LDA gives a two-dimensional structure of beta-MgCl2 (layer number N = 1) a computed band gap of 5.82 eV. Experimentally, bulk MgCl2 (R-3m) has a band gap of 9.2 eV. PBE+D3(BJ) predicts that Mg2AgZn [Fm-3m] has a computed band gap of 0.00 eV. rev-vdW-DF2 gives a (10-10)-oriented slab of Ta2C (ca. 11 Å thick, outermost tantalum exchanged for molybdenum) a computed band gap of 0.00 eV. PBE gives the (111) surface of antifluorite Li2Te [Fm-3m] (11.2 Å film) a computed band gap of 2.83 eV.